DFT results

| Crystal | Space group | System | Functional | Remark | Fermi-surface average of vF [10⁵ m/s] |
|---|---|---|---|---|---|
| ordered Hf0.5Zr0.5N | No. 187 | +1.5% biaxial strain in the (10-10) plane | DFT (PBEsol) | doubtful | 4.748 |